* amorphous HfO2 film surface with an areal OH density of 6.7/nm², reaction O-H* + Hf(NMe2)4 → O-Hf(NMe2)3* + HNMe2 (Hf(NMe2)4 = tetrakis(dimethylamido)hafnium) at a full inhibitor layer of 1,2-ethanedithiol (bound by ethanedithiol + OH* → C2H5S2* + H2O; 3.3 per nm²), 1.19 nm² surface unit cell, gas-phase pressure of 10 Pa: transition-state theory on HSE06-D3(BJ)//r2SCAN+rVV10 (remark: not checked against measurements; from a constrained structure, not a true saddle; one patch of a glass that a learned potential made; with estimated vibrations) log10(k/s⁻¹) from the adsorbed state at 250 °C -4.9
* amorphous SiO2 film surface with an areal OH density of 4.1/nm², reaction O-H* + Ru(tmm)(CO)3 → O-Ru(CO)3(tmm·H)* (Ru(tmm)(CO)3 = tricarbonyl(trimethylenemethane)ruthenium) at a full inhibitor layer of phenol (bound by phenol + OH* → C6H5O* + H2O; 4.1 per nm²), less one molecule per cell,, 1.45 nm² surface unit cell, gas-phase pressure of 10 Pa: transition-state theory on rev-vdW-DF2//r2SCAN+rVV10 (remark: not checked against measurements; from a constrained structure, not a true saddle; one patch of a glass that a learned potential made; the slab has a lower form; with estimated vibrations) log10(k/s⁻¹) from the adsorbed state at 250 °C -6.5